{"compound": "KRbCd2Ir2Cl12", "space_group": "C2", "system": "uniaxial [100] strain of +1%", "method": "DFT (r2SCAN)", "computed smallest direct gap [eV]": 2.589}
{"compound": "O3-NaScO2", "space_group": "R-3m", "system": "shear strain of +2.25% between the [0001] and [1-100] directions", "method": "DD-RSH-CAM", "computed smallest direct gap [eV]": 8.149, "median energy of the optical transitions [eV]": 12.12}
{"compound": "Al7N3Sb2As2", "space_group": "P1", "system": "lattice fixed to that of Ga7N3Sb2As2", "method": "hybrid DFT (HSE06)", "computed smallest direct gap [eV]": 1.516, "median energy of the optical transitions [eV]": 4.593}
{"compound": "Lu2S3 (lutetium sulfide)", "space_group": "R-3m", "method": "r2SCAN+D3(BJ)", "computed smallest direct gap [eV]": 2.930}
{"compound": "C10H9BrN2O", "space_group": "P-1", "method": "optB88-vdW", "computed smallest direct gap [eV]": 3.021}
{"compound": "SrAl2ZrO6", "space_group": "R32", "system": "lattice fixed to that of BaAl2ZrO6", "method": "PBE0-1/3", "computed smallest direct gap [eV]": 6.516}
{"compound": "Pb2HgO2Cl2", "space_group": "C2/m", "system": "-1.2% biaxial strain in the (010) plane", "method": "rev-vdW-DF2", "computed smallest direct gap [eV]": 2.190}
{"compound": "Cs2LiNF6", "space_group": "Fm-3m", "system": "at 6 GPa", "method": "EV93", "computed smallest direct gap [eV]": 3.177}